Computed values

Task: estimate the r2SCAN+rVV10 result for an isolated HfO$_2$(100) slab of 8 cation layers cleaved from the bulk polar orthorhombic Pmn21 phase (2 adsorbed H$_2$O per face per 39 Å² surface unit cell, indices based on a 3.4 × 5.1 × 3.8 Å unit cell) (remark: not checked against measurements).
Answer: effective CN in cation plane 1, numbered from the surface inward and averaged over both faces 5.7, effective CN in cation plane 2, numbered from the surface inward and averaged over both faces 6.8, effective CN in cation plane 3, numbered from the surface inward and averaged over both faces 6.7 and effective CN in cation plane 4, numbered from the surface inward and averaged over both faces 6.7